When Pb3STe2 (Cmmm, no. 65) is calculated with PET-OMat-S (machine-learned potential), the maximum zone-centre phonon frequency ω_max of the modelled cell is 155.0 cm^-1 and the total-energy difference E − E(ordered I4/mmm) is 12.92 meV atom⁻¹. When WNbSe2Te2 (P3m1) is calculated with rev-vdW-DF2 (remark: doubtful), the mean density of states in a window of roughly ±0.4 eV centred on EF is 0.491 states/eV per atom. When B4N3P (Pmm2, no. 25) is calculated with DFT (PBEsol), the a-axis lattice constant is 2.714 Å, the b-axis lattice constant is 5.508 Å, the lattice parameter c is 3.846 Å, the ρ_calc is 3.357 g cm⁻³ and the average nearest-neighbor distance is 1.628 Å. When Sn2SSe (P4/mmm, no. 123) (+0.8% uniaxial strain along [100]) is calculated with DFT (PBEsol), the lowest q = 0 optical phonon frequency ν_opt (minus sign if imaginary) is -63.19 cm^-1. When CdSe (Fm-3m) is calculated with PW91 (remark: doubtful), the mean density of states in a window of roughly ±0.2 eV centred on EF is 0.189 states/eV per atom. We ran r²SCANh on Sb2S3 (C2/m, no. 12) and found that its calculated Eg (direct) is 1.898 eV. In experiments on Sb2S3 (Pnma), the smallest direct gap is 1.72 eV (single crystal, direct, optical absorption). We ran DFT (PBEsol) on a two-dimensional (2D) nanosheet of CrOBr (-1.5% biaxial strain in its plane) and found that its average nearest-neighbor distance is 2.110 Å, its vertical height h between the lowest and highest atoms is 5.384 Å, its distance from bromine to the closest atom in its first coordination shell is 2.447 Å and its distance from Br to its farthest first-shell neighbor is 2.447 Å. When C49 TiSi2 (+1.5% uniaxial strain along [010], other dimensions held) is calculated with DFT (PBEsol), the average nearest-neighbor distance is 2.489 Å, the distance from silicon to the closest atom in its first coordination shell is 2.396 Å and the distance from Si to its farthest first-shell neighbor is 3.139 Å. We ran PBE+D3 on ZnTe (P6_3mc, no. 186) and found that its direction-averaged hole mass mh (harmonic mean) is 0.217 m0. As measured, ZnTe (zincblende, F-43m) has a hole mass of 0.6 m_e. We ran rSCAN on Hg4SSeTe2 (P2/m, no. 10) (remark: doubtful) and found that its mean density of states in a window of roughly ±0.2 eV centred on EF is 0.514 states/eV per atom. We ran DFT (PBEsol) on Li2Mg2CO (R3m) (at 3 GPa) and found that its relative change in volume ΔV/V0 is -3.558 %. We ran DFT-LDA on Nb2CAs MAX phase (P63/mmc) (+0.75% biaxial strain in the (0001) plane) and found that its calculated energy gap is 0.00 eV. When unstrained Nb2CAs (MAX phase, P63/mmc) is measured, the band gap is 0 eV (a metal, no gap).